Computed values

Compound & Symmetry & Case & Functional & Result \\
\hline
trigonal Gd2CF2 & P-3m1, #164 & - & DFT (r2SCAN) & D_calc 7.84 g/cm3; decomposition energy (negative if stable) -71 meV atom⁻¹; cohesive energy per atom 6.07 eV per atom \\
rhombohedral ZnAl4ON4 & R3m, #160 & - & DFT (r2SCAN) & average volume per atom 10.7 Å^3/atom \\
Ti2TaO3 & P-6 & - & DFT (r2SCAN) & compression modulus 238 GPa \\
tetragonal LiGe & I4_1/amd, #141 & (116) face & DFT (r2SCAN) & WF 3.77 eV \\
monoclinic As2TeS2 & C2, #5 & - & r2SCAN+rVV10 & E_f -0.04 eV per atom \\
Na4Cd3V3O12Cl & P-43n & - & DFT (r2SCAN) & total magnetic moment per atom 0.00 μB per atom \\
chalcopyrite CuBSe2 & I-42d & - & DFT (r2SCAN) & D_calc 5.70 g/cm3; decomposition energy (negative if stable) 42 meV atom⁻¹ \\
rhombohedral MgW6O12 & R-3, #148 & - & DFT (r2SCAN) & D_calc 9.65 g/cm3; decomposition energy (negative if stable) 47 meV atom⁻¹; cohesive energy per atom 6.52 eV per atom \\